compound	symmetry	functional	result
La6RhIrPt2	R3, #146	DFT-r2SCAN	avg. Bader charge (La) 1.28 e; avg. Bader charge (Rh) -1.81 e; avg. Bader charge (Ir) -2.03 e; avg. Bader charge (Pt) -1.91 e
CaIrGaSn	Cmc21, #36	DFT-r2SCAN	avg. Bader charge (Ca) 1.39 e; avg. Bader charge (Ir) -1.61 e; avg. Bader charge (Ga) 0.16 e; avg. Bader charge (Sn) 0.06 e
CsNaZnTe2	C2/c, #15	r2SCAN+rVV10	avg. Bader charge (Cs) 0.78 e; avg. Bader charge (Na) 0.82 e; avg. Bader charge (Zn) 0.59 e; avg. Bader charge (Te) -1.10 e
Fr2CuCr4O14·2H2O	P-1, #2	r2SCAN+U	avg. Bader charge (Fr) 0.95 e; avg. Bader charge (Cu) 1.36 e; avg. Bader charge (Cr) 2.19 e; avg. Bader charge (O) -0.91 e; avg. Bader charge (H) 0.65 e